DFT results

AM05 run on S2 Se2 Si1 Sn2 (Cm, no. 8) (remark: doubtful: the cells may differ in a second way, such as a distortion that only some of them made, so their differences needn't come from the stated change) finished: mh* (harmonic average over directions) = 0.525 m0
r2SCAN+rVV10 run on K2PbHfSe4 (P2/m), neutral Se interstitial, 32-atom cell, from the pure elements finished: defect formation energy = 0.83 eV
vdW-DF2 run on Ag1 Cl3 Co1, two-dimensional structure finished: electron affinity = 6.05 eV
SevenNet-l3i5 (machine-learned potential) run on Ag2 Al1 Cu1 Sc4 (R-3m, no. 166), point defect Cu_{Al}^0, relative to the pure elements, supercell of 32 atoms finished: defect formation energy = 0.51 eV